## the reaction Si2Cl6* → 2 SiCl3* on Si-terminated Mo3Si(110) precovered with 17.7 Mo per nm², 1.35 nm² cell
r2SCAN+rVV10//rev-vdW-DF2 results
remark: the same calculation in rev-vdW-DF2 missed its lab check on clean surfaces' barriers; only an estimate, as no saddle converged; a reactant or product has no intact minimum
energy of the activated complex relative to the reactant in the gas phase: -1.63 eV

## the reaction Ru(cod)(CO)3* → Ru(cod)(CO)2* + CO* on Ru(0001) precovered with 7.5 CO per nm², 1.59 nm² cell, cod: 1,5-cyclooctadiene
RPBE//rev-vdW-DF2 results
remark: the top lies below the separated reactants or products
energy of the activated complex relative to the reactant in the gas phase: 0.71 eV

## the reaction AlH2(acac)* → AlH(acac)* + H* on Al-terminated NiAl(100), acac: acetylacetonate
RPBE//rev-vdW-DF2 results
energy of the activated complex relative to the reactant in the gas phase: -1.66 eV

## surface reaction SiCl4* → SiCl3* + Cl* over CoSi(100) (Co/Si termination) at a Me-amd coverage of 3.2 per nm², 1.56 nm² cell, Me-amd: N,N'-dimethylacetamidinate
optB88-vdW//rev-vdW-DF2 results
remark: the same calculation in rev-vdW-DF2 missed its lab check on clean surfaces' barriers; the layer has a lower arrangement that the search missed; the barrier may be too low, as DFT didn't follow the whole path; a lower path may have been missed; any barrier to entering the layer is left out
energy of the activated complex relative to the reactant in the gas phase: -0.31 eV

## *Rh(CH2CHCH2)(CO)2 → *Rh(CH2CHCH)(CO)2 + *H on Rh(111) predosed with oxygen to 7.9 atoms nm⁻², periodic surface cell of 1.01 square nanometres
rev-vdW-DF2 results
remark: this method missed its lab check on clean surfaces' barriers; the barrier may be too high, as the path starts above the reactants' lowest state; the layer rearranges into a higher form than its reference, and a lower one may exist; the search may have missed a lower arrangement of the layer
energy of the activated complex relative to the reactant in the gas phase: -0.45 eV
coverage-induced shift of the transition-state energy from its clean-surface value, both relative to the gas phase: 2.13 eV

## dissociation of adsorbed CH3CHCH2 into adsorbed CH2CHCH2 and adsorbed H on the Si-terminated (011) surface of PtSi (b < a < c setting) precovered with 15.8 Si per nm², periodic surface cell of 1.58 square nanometres
rev-vdW-DF2 results
remark: this method missed its lab check on clean surfaces' barriers; the barrier may be too high, as the path starts above the reactants' lowest state; the surface itself rearranges; the search may have missed a lower arrangement of the layer
energy of the activated complex relative to the reactant in the gas phase: 0.11 eV

## Al(CH3)2Cl* → Al(CH3)2* + Cl* on Al-precovered Al/Sc-terminated Al3Sc(111) (16.4 Al/nm²), periodic surface cell of 1.16 square nanometres
rev-vdW-DF2 results
remark: this method missed its lab check on clean surfaces' barriers; the surface itself rearranges
energy of the activated complex relative to the reactant in the gas phase: -1.07 eV

## the reaction HF* → F* + H* on Al-terminated Al3Ta(110) precovered with 17.2 F per nm², 1.4 nm² cell
RPBE//rev-vdW-DF2 results
remark: the layer has a lower arrangement that the search missed; the surface itself rearranges; counts from the reactant's rearranged layer; the top may be too high, as its layer is in a higher form than the reactant's; may include a further rebuilding of the surface; the layer is metastable
energy of the activated complex relative to the reactant in the gas phase: 1.41 eV